Simulation summary

We ran HSE06@PBE on Rb₂BrI(110) in P4/mmm, no. 123 (14.2-Å-thick slab) and found that its electron affinity is 1.4 eV.
We ran LDA on the (11-20) surface of SnGe3 in R3m (4.2 Å film, hydrogen-capped) and found that its electron affinity is 2.8 eV.
We ran HSE06@PBE on the (001) surface of CsAgCl2 in Cmcm (11.6 Å film) and found that its electron affinity is 2.5 eV.
We ran GGA-PBEsol on the (010) surface of PbSnS2 in Amm2 (4.1 Å film) and found that its electron affinity is 3.6 eV.
When GeSi₂(001) in C2/c, no. 15 (H-capped slab of thickness 9.7 Å) is calculated with BLYP, the electron affinity is 3.4 eV.
We ran HSE on the (110) face of indium(III) nitride (InN) in F4̄3m, no. 216 (8.9-Å-thick slab) and found that its electron affinity is 4.7 eV. In experiments on InN (P63mc), the electron affinity is 5.8 eV.
We ran HSE06@PBE on monoclinic hafnia(001) in P2₁/c, no. 14 (5.2-Å-thick slab) and found that its electron affinity is 2.2 eV. In experiments on HfO2 (phase not stated), the electron affinity is 2.5 eV.
We ran revPBE+D3(BJ) on a sheet of MgBrI (remark: doubtful) and found that its electron affinity is 2.0 eV.